Computed values

At the PBEsol level, Pb5Sn3Rh4 (P-43m) (+1.2% [110] uniaxial strain) shows a frequency of the lowest Γ-point optical mode (negative values denote imaginary frequencies) of 47.61 1/cm.